Simulation summary

Calculations on the (N_O–V_O) defect complex in monoclinic HfO2 (on O bonded to 4 Hf at 2.20 Å on average and O bonded to 4 Hf at 2.20 Å on average, magnetization 0 μB per cell at charge -1 and 1 μB per cell at charge -2, not the lowest-energy form at charge -2) with r²SCAN (remark: the pair isn't bound at some charges; one charge would lose its carrier to a band; such values missed their lab check) yield a Franck–Condon shift d_FC in charge state -1, from the geometry of charge state -2 of 0.69 eV, an electron–phonon coupling strength (Huang–Rhys factor) in charge state -1, from the geometry of charge state -2 of 18, an effective vibrational quantum ħΩ at charge -1 along the generalized coordinate Q between charge states -1 and -2 of 28 meV and an effective vibrational quantum ħΩ at charge -2 along the generalized coordinate Q between charge states -1 and -2 of 25 meV.
Calculations on C on O's site next to interstitial H in β-Ga2O3 (space group C2/m) (on the O site with 3 Ga neighbours at a mean 1.91 Å, net spin 1 μB at charge +2 and 0 μB at charge +1, in a metastable form at charge +1) with r²SCAN (remark: it has rearranged away from the named sites; one charge is never the lowest (negative U); such values missed their lab check) yield a Franck–Condon shift d_FC in charge state +2, from the geometry of charge state +1 of 1.31 eV, an electron–phonon coupling strength (Huang–Rhys factor) in charge state +2, from the geometry of charge state +1 of 29, an effective vibrational quantum ħΩ at charge +2 along the generalized coordinate Q between charge states +2 and +1 of 39 meV, a Franck–Condon shift d_FC in charge state +1, from the geometry of charge state +2 of 1.79 eV, an electron–phonon coupling strength (Huang–Rhys factor) in charge state +1, from the geometry of charge state +2 of 36 and an effective vibrational quantum ħΩ at charge +1 along the generalized coordinate Q between charge states +2 and +1 of 47 meV.
With HISS, we obtain for Ti on Ge's site in alpha-quartz GeO2 (space group P3121) (net spin 1 μB at charge +1 and 0 μB at charge 0) (remark: the same atoms are lower as another defect; such values missed their lab check) a Franck–Condon shift d_FC in charge state +1, from the geometry of charge state 0 of 1.30 eV, an electron–phonon coupling strength (Huang–Rhys factor) in charge state +1, from the geometry of charge state 0 of 33, an effective vibrational quantum ħΩ at charge +1 along the generalized coordinate Q between charge states +1 and 0 of 34 meV, a Franck–Condon shift d_FC in charge state 0, from the geometry of charge state +1 of 1.64 eV, an electron–phonon coupling strength (Huang–Rhys factor) in charge state 0, from the geometry of charge state +1 of 34 and an effective vibrational quantum ħΩ at charge 0 along the generalized coordinate Q between charge states +1 and 0 of 45 meV.
With HISS, we obtain for F on O's site next to Mg on Si's site in alpha-quartz SiO2 (space group P3221) (net spin 0 μB at charge +1 and 1 μB at charge 0) (remark: it has rearranged away from the named sites; a lower electronic state was found; such values missed their lab check) a Franck–Condon shift d_FC in charge state +1, from the geometry of charge state 0 of 3.50 eV and a Franck–Condon shift d_FC in charge state 0, from the geometry of charge state +1 of 6.17 eV.
Calculations on the Bi_La defect in hexagonal La2O3 (space group P-3m1, No. 164) (spin magnetic moments of 0 and 1 μB in charge states +2 and +1, respectively) with DD-r²SCAN (remark: one charge is never the lowest (negative U); such values missed their lab check) yield a Franck–Condon shift d_FC in charge state +2, from the geometry of charge state +1 of 2.01 eV and a Franck–Condon shift d_FC in charge state +1, from the geometry of charge state +2 of 1.70 eV.
With HISS, we obtain for the Ti_W defect in 2H-S2W (space group P63/mmc, No. 194) (spin magnetic moments of 0 and 1 μB in charge states 0 and -1, respectively) (remark: such values missed their lab check) a Franck–Condon shift d_FC in charge state 0, from the geometry of charge state -1 of 0.01 eV, an electron–phonon coupling strength (Huang–Rhys factor) in charge state 0, from the geometry of charge state -1 of 0.45, an effective vibrational quantum ħΩ at charge 0 along the generalized coordinate Q between charge states 0 and -1 of 21 meV, a Franck–Condon shift d_FC in charge state -1, from the geometry of charge state 0 of 0.01 eV, an electron–phonon coupling strength (Huang–Rhys factor) in charge state -1, from the geometry of charge state 0 of 0.46 and an effective vibrational quantum ħΩ at charge -1 along the generalized coordinate Q between charge states 0 and -1 of 21 meV.
With HISS, we obtain for the (Ge_Al–V_O) defect complex in alpha-Al2O3 (total magnetic moment 0 μB for q = +3 and 1 μB for q = +2, metastable configuration at q = +2) (remark: one charge is never the lowest (negative U); the pair isn't bound at some charges; such values missed their lab check) a Franck–Condon shift d_FC in charge state +3, from the geometry of charge state +2 of 1.75 eV, an electron–phonon coupling strength (Huang–Rhys factor) in charge state +3, from the geometry of charge state +2 of 30, an effective vibrational quantum ħΩ at charge +3 along the generalized coordinate Q between charge states +3 and +2 of 51 meV, a Franck–Condon shift d_FC in charge state +2, from the geometry of charge state +3 of 1.69 eV, an electron–phonon coupling strength (Huang–Rhys factor) in charge state +2, from the geometry of charge state +3 of 29 and an effective vibrational quantum ħΩ at charge +2 along the generalized coordinate Q between charge states +3 and +2 of 51 meV.
Calculations on the (Au_Si–N_Si) defect complex in c-Si (spin magnetic moments of 1 and 2 μB in charge states +1 and 0, respectively) with HSE (remark: the spin is unsure; such values missed their lab check) yield a Franck–Condon shift d_FC in charge state +1, from the geometry of charge state 0 of 0.11 eV, an electron–phonon coupling strength (Huang–Rhys factor) in charge state +1, from the geometry of charge state 0 of 6.0, an effective vibrational quantum ħΩ at charge +1 along the generalized coordinate Q between charge states +1 and 0 of 19 meV, a Franck–Condon shift d_FC in charge state 0, from the geometry of charge state +1 of 0.12 eV, an electron–phonon coupling strength (Huang–Rhys factor) in charge state 0, from the geometry of charge state +1 of 6.2 and an effective vibrational quantum ħΩ at charge 0 along the generalized coordinate Q between charge states +1 and 0 of 19 meV.
Calculations on the C_Si defect in beta-N4Si3 (spin magnetic moments of 0 and 1 μB in charge states 0 and -1, respectively) with r²SCAN (remark: one charge is never the lowest (negative U); such values missed their lab check) yield a Franck–Condon shift d_FC in charge state 0, from the geometry of charge state -1 of 1.49 eV, an electron–phonon coupling strength (Huang–Rhys factor) in charge state 0, from the geometry of charge state -1 of 20, an effective vibrational quantum ħΩ at charge 0 along the generalized coordinate Q between charge states 0 and -1 of 70 meV, an effective vibrational quantum ħΩ at charge -1 along the generalized coordinate Q between charge states 0 and -1 of 42 meV and a photoluminescence linewidth at 0 K for recombination of a valence-band hole with the defect in charge state -1 of 0.48 eV.
With HSE, we obtain for the O_N defect in sinoite (N2OSi2) (total magnetic moment 1 μB for q = 0 and 0 μB for q = -1, metastable configuration at q = -1) (remark: one charge is never the lowest (negative U); such values missed their lab check) a Franck–Condon shift d_FC in charge state 0, from the geometry of charge state -1 of 1.46 eV, an electron–phonon coupling strength (Huang–Rhys factor) in charge state 0, from the geometry of charge state -1 of 27, an effective vibrational quantum ħΩ at charge 0 along the generalized coordinate Q between charge states 0 and -1 of 48 meV, a Franck–Condon shift d_FC in charge state -1, from the geometry of charge state 0 of 1.50 eV, an electron–phonon coupling strength (Huang–Rhys factor) in charge state -1, from the geometry of charge state 0 of 26 and an effective vibrational quantum ħΩ at charge -1 along the generalized coordinate Q between charge states 0 and -1 of 52 meV.
Calculations on F on N's site next to Mn on Ga's site in wurtzite GaN (space group P63mc) (net spin 4 μB at charge +2 and 5 μB at charge +1) with r²SCAN (remark: such values missed their lab check) yield a Franck–Condon shift d_FC in charge state +2, from the geometry of charge state +1 of 0.60 eV, an electron–phonon coupling strength (Huang–Rhys factor) in charge state +2, from the geometry of charge state +1 of 13, an effective vibrational quantum ħΩ at charge +2 along the generalized coordinate Q between charge states +2 and +1 of 39 meV, a Franck–Condon shift d_FC in charge state +1, from the geometry of charge state +2 of 0.70 eV, an electron–phonon coupling strength (Huang–Rhys factor) in charge state +1, from the geometry of charge state +2 of 15 and an effective vibrational quantum ħΩ at charge +1 along the generalized coordinate Q between charge states +2 and +1 of 40 meV.
With DD-r²SCAN, we obtain for the (In_Zn–V_O) defect complex in wurtzite OZn (spin magnetic moments of 1 and 0 μB in charge states +2 and +1, respectively) (remark: one charge is never the lowest (negative U); the pair isn't bound at some charges; such values missed their lab check) a Franck–Condon shift d_FC in charge state +2, from the geometry of charge state +1 of 0.94 eV, an electron–phonon coupling strength (Huang–Rhys factor) in charge state +2, from the geometry of charge state +1 of 52, an effective vibrational quantum ħΩ at charge +2 along the generalized coordinate Q between charge states +2 and +1 of 15 meV, a Franck–Condon shift d_FC in charge state +1, from the geometry of charge state +2 of 1.01 eV, an electron–phonon coupling strength (Huang–Rhys factor) in charge state +1, from the geometry of charge state +2 of 46 and an effective vibrational quantum ħΩ at charge +1 along the generalized coordinate Q between charge states +2 and +1 of 19 meV.
With HISS, we obtain for Sc on Si's site next to interstitial C in 4H-SiC (space group P63mc) (on the quasi-cubic site of Si, net spin 0 μB at charge +3 and 1 μB at charge +2) (remark: the same atoms are lower as another defect; one charge is never the lowest (negative U); an unsure charge correction; such values missed their lab check) a Franck–Condon shift d_FC in charge state +3, from the geometry of charge state +2 of 0.60 eV, an electron–phonon coupling strength (Huang–Rhys factor) in charge state +3, from the geometry of charge state +2 of 8.5, an effective vibrational quantum ħΩ at charge +3 along the generalized coordinate Q between charge states +3 and +2 of 65 meV, a Franck–Condon shift d_FC in charge state +2, from the geometry of charge state +3 of 0.60 eV, an electron–phonon coupling strength (Huang–Rhys factor) in charge state +2, from the geometry of charge state +3 of 8.5 and an effective vibrational quantum ħΩ at charge +2 along the generalized coordinate Q between charge states +3 and +2 of 66 meV.
With DD-r²SCAN, we obtain for the Ta_Cd defect in zinc-blende CdTe (spin magnetic moments of 0 and 1 μB in charge states +3 and +2, respectively) (remark: such values missed their lab check) a Franck–Condon shift d_FC in charge state +3, from the geometry of charge state +2 of 0.28 eV, an electron–phonon coupling strength (Huang–Rhys factor) in charge state +3, from the geometry of charge state +2 of 22, an effective vibrational quantum ħΩ at charge +3 along the generalized coordinate Q between charge states +3 and +2 of 12 meV, a Franck–Condon shift d_FC in charge state +2, from the geometry of charge state +3 of 0.30 eV, an electron–phonon coupling strength (Huang–Rhys factor) in charge state +2, from the geometry of charge state +3 of 22 and an effective vibrational quantum ħΩ at charge +2 along the generalized coordinate Q between charge states +3 and +2 of 13 meV.
With r²SCAN, we obtain for the Co_Al defect in 2H-AlN (spin magnetic moments of 5 and 4 μB in charge states +1 and 0, respectively) (remark: such values missed their lab check) a Franck–Condon shift d_FC in charge state +1, from the geometry of charge state 0 of 0.49 eV, an electron–phonon coupling strength (Huang–Rhys factor) in charge state +1, from the geometry of charge state 0 of 5.5, an effective vibrational quantum ħΩ at charge +1 along the generalized coordinate Q between charge states +1 and 0 of 77 meV, a Franck–Condon shift d_FC in charge state 0, from the geometry of charge state +1 of 0.51 eV, an electron–phonon coupling strength (Huang–Rhys factor) in charge state 0, from the geometry of charge state +1 of 5.7 and an effective vibrational quantum ħΩ at charge 0 along the generalized coordinate Q between charge states +1 and 0 of 80 meV.
With r²SCAN, we obtain for the (N_Ge–Sn_Ge) defect complex in diamond-cubic Ge (spin magnetic moments of 0 and 1 μB in charge states +1 and 0, respectively) (remark: depends on the cell's size; such values missed their lab check) a Franck–Condon shift d_FC in charge state +1, from the geometry of charge state 0 of 0.03 eV, an electron–phonon coupling strength (Huang–Rhys factor) in charge state +1, from the geometry of charge state 0 of 1.5, an effective vibrational quantum ħΩ at charge +1 along the generalized coordinate Q between charge states +1 and 0 of 18 meV, a Franck–Condon shift d_FC in charge state 0, from the geometry of charge state +1 of 0.03 eV, an electron–phonon coupling strength (Huang–Rhys factor) in charge state 0, from the geometry of charge state +1 of 1.4 and an effective vibrational quantum ħΩ at charge 0 along the generalized coordinate Q between charge states +1 and 0 of 18 meV.